First-principles data

a-InGaZnO4 at a low density of 4.75 g/cm³, O atom (bonded to 2 In, 1 Ga and 1 Zn; 3.03 Å from the defect) at an O vacancy holding one H (charge -1; as H on metal; the missing O was bonded to 2 In and 1 Ga; nearest metals Ga at 1.9 Å, In at 2.0 Å, In at 2.2 Å, Zn at 3.3 Å and Zn at 3.4 Å) by HSE06 on r²SCAN geometries (remark: such values missed their lab check; a learned potential made the glass; the structure isn't a minimum in HSE06; metals trap two of the electrons, and in HSE06 such forms are almost never as stable as charge +1) => ¹⁷O C_Q -2.05 MHz